Calculated properties

ωB97M-V//ωB97X-D3(BJ) gives the gas-phase reaction SiH3N(CH3)2 + CH3SH → SiH3SCH3 + HN(CH3)2 (remark: this method missed its lab check on activation energies; part of the path wasn't followed, so the barrier may be higher) an activation enthalpy at 298 K relative to the separated reactants on the singlet surface of 63.7 kJ/mol. harmonic transition-state theory on rev-vdW-DF2 predicts that the reaction MoO2(acac)2* → MoO(acac)2* + O* on Mo(110) precovered with 9.1 NH per nm² (1.75 nm² cell, acac: acetylacetonate) (remark: this method missed its lab check on clean surfaces' barriers; the layer rearranges into a higher form than its reference, and a lower one may exist; the layer has a lower arrangement that the search missed; the barrier may be too high, as the path starts above the reactants' lowest state; may be too fast, as any rise to the separated fragments isn't counted) has a log10 of the forward rate coefficient in s⁻¹ at 200 °C of -11.5, a log10 of the forward rate coefficient in s⁻¹ at 300 °C of -7.1 and a log10 of the forward rate coefficient in s⁻¹ at 400 °C of -4.1. optB88-vdW on rev-vdW-DF2 geometries gives an ordered monolayer of the aminosilane C10H16F9NSi (O-H* + R-SiMe2(NMe2) → O-SiMe2R* + HNMe2, R = 1H,1H,2H,2H-perfluorohexyl) on 4H-SiC(0001), with one OH on each top Si atom (2.44 molecules per nm², 1 per cell) (remark: not checked against measurements; on the hexagonally stacked one of this polytype's two terraces) a monolayer formation energy per molecule from the uncoated substrate and the vapor (negative values favorable) of -0.87 eV. GGA-PBEsol predicts that C at the Mo(110)/β-Si3N4(0001) coincidence interface (1 solute per 1.05 nm², 15:2 surface unit cell match, twist angle 19.5°, Si3N4 strain 3.6% and 1.5%) (remark: the same calculation in r2SCAN missed its lab check; an idealized interface, with no sites tried inside the Si3N4; a lower structure may exist; the fracture surfaces are metastable) has a free-surface minus interface segregation energy per solute atom (Rice-Wang, negative = embrittling), with the solute on the Mo fracture surface of 0.37 eV. HSE06 on r2SCAN geometries predicts that InAlP2 (P-4m2) at a substitutional Cd doping level of 1.4×10²¹/cm³ (12.5% of Al positions) (ordered alloy, neutral dopants in a periodic supercell, undoped r2SCAN lattice parameters, without SOC) (remark: not checked against measurements; the band is ill-defined at some k-points) has an E_VBM − E_F of 0.214 eV and an E_C − E_F of 2.466 eV. r2SCAN on r2SCAN+rVV10 geometries gives a C atom (in CH3; bonded to 3 H, and to 3 Ta of the surface) of the adsorbed product of the step GaMe3 → GaMe2* + Me* on pristine tantalum (110) substrate (surface coverage 0.81 nm⁻²) (remark: the product may have lower forms) a ground-state QTAIM charge of C of -0.67 e, a final-state partial charge on C from Bader analysis, including the charge of the core hole of -1.35 e and a core-hole-induced increase in the adsorbate's Bader electron count (overestimates CT) of 0.58. GGA-PBEsol gives diffusion of the pair of substitutional As and a vacancy on Si sites along the (101) twin boundary in MnP-type NiSi (remark: not checked against measurements) a migration energy along [010] of 1.23 eV, a migration energy along [-101] of 1.51 eV, an excess migration barrier over bulk for the easiest direction of -0.35 eV and a migration barrier in the easiest direction minus the bulk's, plus the segregation energy of -0.34 eV. collision-limit rate theory on ωB97M-V//ωB97X-D3(BJ) gives the protonolysis reaction InF3 + HN(CH3)2 → In(N(CH3)2)F2 + HF in the gas phase (remark: this method missed its lab check on rates; no saddle was found, and the real rate may be far lower; the pair may be trapped as a complex) a log10 of an upper limit on the rate constant (cm³ molecule⁻¹ s⁻¹) at 100 °C in the high-pressure limit of -14.1, a log10 of an upper limit on the rate constant (cm³ molecule⁻¹ s⁻¹) at 200 °C in the high-pressure limit of -13.3, a log10 of an upper limit on the rate constant (cm³ molecule⁻¹ s⁻¹) at 300 °C in the high-pressure limit of -12.7 and a log10 of an upper limit on the rate constant (cm³ molecule⁻¹ s⁻¹) at 400 °C in the high-pressure limit of -12.3.